Simulation summary

1. ReCoB [Pnma]: LAK (remark: not checked against measurements; the lattice has imaginary phonons at 295 K in one or more functionals) ballistic conductance per area (across the (111) plane) 0.638 ×10¹⁵ S/m², ballistic conductance per area (mean over all planes) 0.544 ×10¹⁵ S/m²
2. alpha-WB: GGA-PBEsol (remark: not checked against measurements) ballistic conductance per area (across the (001) plane) 0.579 ×10¹⁵ S/m², ballistic conductance per area (across the (100) plane) 0.786 ×10¹⁵ S/m², ballistic conductance per area (across the (110) plane) 0.756 ×10¹⁵ S/m², ballistic conductance per area (across the (101) plane) 0.782 ×10¹⁵ S/m², ballistic conductance per area (across the (111) plane) 0.755 ×10¹⁵ S/m², ballistic conductance per area (mean over all planes) 0.722 ×10¹⁵ S/m²
3. HfOsP [P-62m]: GGA-PBEsol (remark: not checked against measurements; the lattice has imaginary phonons at 295 K in one or more functionals) ballistic conductance per area (across the (0001) plane) 0.765 ×10¹⁵ S/m², ballistic conductance per area (across the (10-10) plane) 0.289 ×10¹⁵ S/m², ballistic conductance per area (across the (11-20) plane) 0.286 ×10¹⁵ S/m², ballistic conductance per area (across the (10-11) plane) 0.654 ×10¹⁵ S/m², ballistic conductance per area (mean over all planes) 0.488 ×10¹⁵ S/m²
4. Pd2In [Pnma]: LAK (remark: not checked against measurements) ballistic conductance per area (across the (001) plane) 0.672 ×10¹⁵ S/m², ballistic conductance per area (across the (100) plane) 0.460 ×10¹⁵ S/m², ballistic conductance per area (across the (010) plane) 0.613 ×10¹⁵ S/m², ballistic conductance per area (across the (110) plane) 0.565 ×10¹⁵ S/m², ballistic conductance per area (across the (101) plane) 0.513 ×10¹⁵ S/m², ballistic conductance per area (across the (011) plane) 0.667 ×10¹⁵ S/m²